DFT results

| Crystal | Symmetry | System | Functional | Result |
|---|---|---|---|---|
| VWCN | R3m | (11-20) slab, thickness t = 4.5 Å | DFT (PBEsol) | mean distance to the nearest neighbour 1.994 Å; distance between the film's outermost nuclei 3.207 Å; shortest distance between two atoms 1.907 Å |
| Zr2CSi | Pmc21 | neutral C-on-Si antisite, 32-atom cell | DFT (r2SCAN) | largest shift of a host atom 0.273 Å |
| spinel ZnGa2O4 | - | neutral vacancy on the gallium sublattice, supercell size: 28 atoms, reference: pure elements | DFT (PBEsol) | formation energy 9.13 eV |
| TiSnS2Se2 | P2/m | sheet, 1 layer | DFT-LDA | density of states within about 0.2 eV of the Fermi level 0.216 states/eV per atom |